DFT results

formula; system; functional; remark; result
a-InGaZnO₄ (low density, 5.53 g/cc); "In atom (bonded to 6 O; 2.78 Å from the defect) at interstitial H (charge -1; as a hydroxyl; nearest metals In at 2.5 Å, Ga at 2.6 Å, In at 2.8 Å, In at 2.8 Å and Zn at 2.9 Å)"; r2SCAN meta-GGA; "not checked against measurements; a learned potential made the glass; it may ionize in a larger cell; metals trap two of the electrons, and in HSE06 such forms are almost never as stable as charge +1; without the cell's charged background, about 0.2 eV higher per unit of positive charge; with the core hole its sign may differ"; "In 1s XPS binding energy shift (initial-state approximation) referenced to the mean of all In sites in the defect-free film 0.37 eV; initial-state In 1s core-level binding energy shift relative to the same atom in the defect-free structure 0.29 eV"
pristine bixbyite-type In₂O₃(111); "Mo atom (in ClMoO2; bonded to 2 O and Cl, and to O of the surface) of reacted MoO2Cl2 (split into ClMoO2 (on In and O) and Cl (on In)), areal coverage of 0.56 per square nanometer"; r²SCAN+rVV10; other products may be lower; "molybdenum–oxygen bond length 1.74 angstrom; molybdenum–chlorine bond length 2.25 angstrom; adsorbate–substrate bond distance d(Mo–O) 1.74 angstrom; height along the surface normal, measured from the adsorbate-free slab's topmost heavy atom 1.6 angstrom"